Calculated properties

We ran a collision-limit estimate on CCSD(T)//PBE0-D3(BJ) on the gas-phase reaction Al(CH2SiMe3)Cl2 → AlCl2 + CH2SiMe3 (remark: not checked against measurements) and found that its log10 k∞ (s⁻¹), upper bound, 200 °C is -19.4, its log10 k∞ (s⁻¹), upper bound, 300 °C is -12.5 and its log10 k∞ (s⁻¹), upper bound, 400 °C is -7.7.
We ran a collision-limit estimate on PBE0-D3(BJ) on the gas-phase reaction AlMe2Et → AlMe2 + Et (remark: not checked against measurements) and found that its log10 k∞ (s⁻¹), upper bound, 200 °C is -15.0, its log10 k∞ (s⁻¹), upper bound, 300 °C is -9.2 and its log10 k∞ (s⁻¹), upper bound, 400 °C is -5.1.
When the gas-phase reaction LaCl2(OH) → LaCl2 + OH is calculated with a collision-limit estimate on ωB97M-V//PBE0-D3(BJ) (remark: not checked against measurements), the log10 k∞ (s⁻¹), upper bound, 200 °C is -43.4, the log10 k∞ (s⁻¹), upper bound, 300 °C is -32.9 and the log10 k∞ (s⁻¹), upper bound, 400 °C is -25.5.
We ran a collision-limit estimate on ωB97M-V//PBE0-D3(BJ) on the gas-phase reaction ReEt(CO)5 → Re(CO)5 + Et (remark: not checked against measurements) and found that its log10 k∞ (s⁻¹), upper bound, 200 °C is -5.0, its log10 k∞ (s⁻¹), upper bound, 300 °C is -0.8 and its log10 k∞ (s⁻¹), upper bound, 400 °C is 2.2.